First-principles data

## KBe4SbO7 (P63mc)
HSE06 hybrid DFT results
calculated minimum direct band gap: 5.53 eV
calculated SOC-corrected band gap: 5.54 eV
calculated SOC-corrected minimum direct gap: 5.54 eV

## VCrMnGa (F-43m, No. 216)
r2SCAN meta-GGA results
interband contribution to ε_2 at 3 eV: 17
interband contribution to ε_2 at 5 eV: 8.8

## ZrV2Ru3 (P4/mmm)
r2SCAN meta-GGA results
bulk modulus B_0: 224 GPa

## Zr2AuGa (P4/mmm, No. 123)
r2SCAN meta-GGA results
4d orbital population per Zr atom (occupied states): 3.2
centre of gravity of the occupied Zr 4d states with respect to the Fermi energy: -1.98 eV
5d orbital population per Au atom (occupied states): 9.5
centre of gravity of the occupied Au 5d states with respect to the Fermi energy: -5.12 eV
4s orbital population per Ga atom (occupied states): 1.1
centre of gravity of the occupied Ga 4s states with respect to the Fermi energy: -6.77 eV